DFT results

Q: What does HSE06 hybrid DFT give for tetragonal SnSr$_3$O$_5$ (I4/mcm, #140)?
A: The theoretical electronic band gap is 2.69 eV.

Task: estimate the r2SCAN meta-GGA result for the (111) surface of cubic Co$_{10}$FeB$_3$ (Fm$\bar{3}$m, #225).
Answer: surface energy 2.44 J m⁻²